DFT results

| Crystal | Symmetry | System | Functional | Remark | Result |
|---|---|---|---|---|---|
| N3Nb4 | I4/mmm | substitutional lithium impurity at the niobium site, lowest-energy inequivalent site | RPBE on r²SCAN geometries | not checked against measurements | solution energy of Li relative to bulk Li and bulk Nb 0.00 eV |
| an extra Pt atom in amorphous Al2O3 | - | charge +2, Fermi level at mid-gap, mean over cells' lowest sites | PBEsol on r²SCAN geometries | not checked against measurements; a learned potential made the glass | solution energy relative to bulk Pt 3.65 eV; solution energy relative to an isolated Pt atom -2.76 eV |
| Hf interstitial in a-Ta50C25N25 | - | largest-void insertion with ionic relaxation, mean of the per-site values | PBEsol on r²SCAN geometries | not checked against measurements; a learned potential made the glass | solution energy relative to bulk Hf -1.42 eV |
| niobium disilicide | P6222 | substitutional tin impurity at the silicon site, rich limits from the elemental reference phases or the onset of spontaneous vacancy formation, neglecting secondary compound phases | RPBE on r²SCAN geometries | not checked against measurements | heat of solution of bulk tin at the Nb-rich limit 0.75 eV; heat of solution of bulk tin at the Si-rich limit 1.54 eV |